We ran DD-PBE0 on HSE06 geometries on a Cr-for-Al substitution (Cr_Al) in alpha-Al2O3 (charge -2, spin 5/2, about C3 symmetry, nucleus: Cr with 3 O at 2.01 Å, part of the defect and with the most spin) (remark: not checked against measurements) and found that its chromium-53 nuclear quadrupole coupling constant (NQCC) is -34.4 MHz.